First-principles data

compound & space group & system & functional & remark & result \\
\hline
gaseous HfCl(OMe)3 & - & name: chlorotrimethoxohafnium & r2SCAN-D4//ωB97X-D3(BJ) & not checked against measurements; the ion is at best metastable; a dipole-bound anion wouldn't show in this basis & adiabatic electron affinity (EA_a) -0.18 eV \\
CuAl$_{2}$ (copper dialuminide) & No. 140 & tin-for-aluminum substitution & r²SCAN & not checked against measurements & E$_{sol}$(Sn), μ_Sn = E$_{bulk}$(Sn), μ_Al = E$_{bulk}$(Al) 0.70 eV \\
alpha-gallium nitride & - & rhodium-for-gallium substitution, lowest-energy configuration for each charge state & r²SCAN & not checked against measurements & relaxation volume in charge state +1 with the Fermi level at the valence band maximum 3.6 Å3; ΔV$_{rel}$ (q = +1, E$_{F}$ = E$_{C}$) 9.3 Å3; sensitivity of the defect formation energy to biaxial tensile strain in the (001) plane, charge state +1, electron chemical potential at the VBM -143 meV/%; strain derivative of the defect formation energy for uniaxial stress along [100] (tensile strain positive), charge state +1, E$_{F}$ at the VBM, minimum over defect orientations -91 meV/%; maximum strain derivative of the defect formation energy over orientations, uniaxial tension along [100], charge state +1, Fermi level at the VBM -27 meV/% \\
amorphous InGaZnO_x (In/Ga/Zn molar ratio 1/1/4) & - & Zn atom (bonded to 4 O; 3.47 Å from the defect) at an O vacancy (charge 0; the missing O was bonded to 1 In, 1 Ga and 2 Zn; nearest metals Ga at 1.6 Å, Zn at 1.7 Å, In at 2.4 Å, Zn at 2.6 Å and Zn at 3.3 Å) & r²SCAN & not checked against measurements; a learned potential made the glass; with the core hole its sign may differ & initial-state Zn 1s binding energy relative to the average for zinc in the defect-free film 0.29 eV; initial-state zinc 1s core-electron binding energy minus that of the same atom without the defect -0.07 eV \\
CH$_{3}$S monoanion in an aqueous medium & - & singlet; ligand, in any protonation state: methanethiolate & ωB97M-V/SMD//B3LYP-D4 with 12 explicit outer waters & a structure keeps a stray imaginary mode & average total charge on the outer waters (IAO analysis) -0.41 e \\
reaction [Zn(H$_{2}$O)$_{6}$]²⁺ + NO$_{3}$⁻ ⇌ [Zn(NO$_{3}$)(H$_{2}$O)$_{5}$]⁺ + H$_{2}$O in aqueous solution & - & ligand, in any protonation state: nitrate & DLPNO-CCSD(T)/CBS//B3LYP-D4 plus ωB97M-V/SMD solvation with no outer waters & the same calculation in ωB97M-V/SMD missed its lab check; the method's mean absolute error on like measurements is 9.5 log units & log stability constant (log₁₀ K) at 25 °C 0.9 \\
a free-standing (011) film of 8 cation layers cut from monoclinic (P21/c) ZrO2 & - & at -3% biaxial strain, bare & r2SCAN+rVV10 & not checked against measurements; the k-mesh can miss a band edge & electron affinity (EA) based on the bulk conduction band edge, averaged over the top and bottom surfaces 3.10 eV \\
gas-phase dissociative ionization e⁻ + BMe(NH2) → B(NH2) + CH3⁺ + 2 e⁻ & - & - & r2SCAN-D4//ωB97X-D3(BJ) & not checked against measurements & thermochemical reaction threshold ΔE(0 K) 13.29 eV \\
F⁻-assisted hydrolysis of the Si–N bond in the silicon nitride cluster model Si(NH$_{2}$)$_{2}$F-NHSiH$_{3}$ in aqueous solution & - & associative pathway, 3 additional explicit waters, etchant concentration 1 mol/L & ωB97M-V/C-PCM//B3LYP-D4 & this method missed its lab check & G(reactant complex) − G(separated reactants) at 25 °C 27.2 kJ/mol; G$_{rel}$ of the Si–O bond-forming, H-transfer transition state TS1 (25 °C, zero at separated reactants) 65.4 kJ/mol; free-energy difference at 25 °C (first intermediate, an adduct, minus separated reactants) 37.6 kJ/mol; free energy at 25 °C of the second activated complex (2 hydrogen transfers) relative to the sum of the individual reactant free energies 50.2 kJ/mol; Gibbs energy ΔG of the 2nd intermediate (addition complex) relative to the infinitely separated reactants at 25 °C -12.1 kJ/mol; G(TS3, 2 H transfers) − ΣG(isolated reactants) at 25 °C 61.2 kJ/mol \\
gaseous BCl2(Me-amd) & - & Me-amd: N,N'-dimethylacetamidinato & PBE0-D3(BJ) & - & permanent dipole moment 6.47 D; HOMO eigenvalue -6.86 eV; computed HOMO/LUMO gap, ΔE$_{H}$-L 6.29 eV; ZPVE 365.5 kJ/mol; S°(298 K) 446 J/(mol K); harmonic vibrational frequency of the most intense IR band 1627 cm^-1 \\
electron-impact cracking of RuFCl3 gas to RuCl3⁺ + F + 2e⁻ & - & - & B2GP-PLYP-D3(BJ)//ωB97X-D3(BJ) & not checked against measurements; a ground state's spin is unsure & thermochemical reaction threshold ΔE(0 K) 12.59 eV \\
a-Si$_{3}$N$_{4}$ with an areal density of 4.3 per nm² for NH$_{2}$ and 4.3 per nm² for NH & - & reaction N-H* + Ru(EtCp)2 → N-Ru(EtCp)* + EtCpH (Ru(EtCp)2 = bis(ethylcyclopentadienyl)ruthenium) at a full inhibitor layer of butylamine (bound by BuNH2 → C4H11N*; 1.7 per nm²), less one molecule per cell,, surface cell area 1.16 nm², p = 10 Pa & transition-state theory on HSE06-D3(BJ)//r2SCAN+rVV10 & not checked against measurements; an unconfirmed saddle; its edge-sharing tetrahedra may be unusually reactive; one patch of a glass that a learned potential made; the separated products may be too high; the slab has a lower form; with estimated vibrations & base-10 logarithm of the per-site net rate in s⁻¹ at 150 °C, assuming no competing reactions -21.6; base-10 logarithm of the per-site net rate in s⁻¹ at 250 °C, assuming no competing reactions -17.8; base-10 logarithm of the per-site net rate in s⁻¹ at 350 °C, assuming no competing reactions -15.1 \\
the gas-phase reaction Cu(iPrCp) → Cu + iPrCp & - & - & ωB97M-V//PBE0-D3(BJ) & not checked against measurements & bond dissociation enthalpy at 298 K 223.1 kJ/mol; Δ$_{r}$G (298 K, 1 bar) 182 kJ/mol; Δ$_{r}$G (500 K, 1 bar) 154 kJ/mol; Δ$_{r}$G (700 K, 1 bar) 125 kJ/mol \\
gas-phase reaction Rh(acac)3 + H2 → RhH(acac)2 + Hacac & - & acac: acetylacetonato & ωB97M(2)//PBE0-D3(BJ) & not checked against measurements & ΔH$_{rxn}$ at 298 K 76.1 kJ/mol \\
amorphous La2Si2O7 & - & reaction Si-O + H2O → Si-OH + H-O of one molecule with one Si-O bond, at one 1.6 Å bond picked as typical, with the attacked Si bonded to 4 O, and the leaving O to 1 Si and 2 La at angles of 124° and 134° to the bond & transition-state theory on r2SCAN+rVV10 & not checked against measurements; a learned potential made the glass; other bonds change too; the search is unsure in glasses with a metal; the highest of 3 saddles; rough, as the saddle's unstable mode wasn't resolved; a higher saddle may lie on the way; no tunnelling or back reaction & log10 of the rate in s⁻¹, normalized per bond, at the equilibrium gas loading for 1 bar and 400 °C -3.1; log10 of the rate in s⁻¹, normalized per bond, at the equilibrium gas loading for 1 bar and 900 °C 0.2 \\
SnO2 (P42/mnm) with Ti on 2.08% of the Sn sites (5.7×10²⁰ cm⁻³) & - & periodic array of neutral dopants, at the undoped r2SCAN lattice, no spin-orbit coupling & r²SCAN & not checked against measurements & mean energy of the third-lowest Ti d level in the conduction band (above the valence band edge) 5.33 eV; bottom of the third-lowest Ti d level in the conduction band (above the valence band edge) 4.84 eV; top of the third-lowest Ti d level in the conduction band (above the valence band edge) 5.60 eV; filling of the third-lowest Ti d level in the conduction band 0.0 %; share on Ti of the third-lowest Ti d level in the conduction band 33 % \\